Within r²SCAN-D4/SMD//B3LYP-D4 with no outer waters, the aqueous conversion of [Sn(C6H4O2)(OH)2(H2O)2] (octahedral, singlet, ligand bound by 2 phenolic O) to [Sn(C6H4O2)(OH)2(H2O)] (trigonal bipyramidal, singlet, ligand bound by 2 phenolic O) (balanced by liquid water; ligand, in any protonation state: catecholate) (remark: not checked against measurements) is found to have a standard Gibbs energy change at 25 °C of 22.3 kJ/mol.
Within r²SCAN+rVV10, wurtzite GaN co-doped with Ca (8.33% of cation sites) and Ta (4.17% of cation sites) (zero pressure, one Ga42Ca4Ta2N48 SQS) is found to have an effective coordination number of N of 3.8 and a mean bond length of N of 1.958 Å.
the intermediate in the aqueous cleavage of the Si-H bond of SiF3-H by OH⁻ (3 further explicit waters, etchant at 1 mol/L, associative path; at this point: adduct) was studied in B3LYP-D4/C-PCM, where its Si-H distance (bond to the leaving group) equals 1.479 Å, its Si-O distance (new bond) equals 1.670 Å and its angle between the new bond and the bond to the leaving group equals 125 degrees.
Within optB88-vdW//rev-vdW-DF2, Ni(111) slab with a NH2 adsorbate layer (periodic surface cell of 0.85 square nanometres) (remark: not checked against measurements; lies above a mixture of thinner and denser layers in rev-vdW-DF2) is found to have a mean formation energy per adsorbate (10.6 per nm², against NH3(g) and H2(g)) of -0.04 eV.